Al1 B4 Sc1 in P6/mmm, No. 191 by r2SCAN+rVV10 -> B_0 199 GPa
Mo11 O48 V1 W12 in Cmmm, No. 65 by r2SCAN+U -> B_0 234 GPa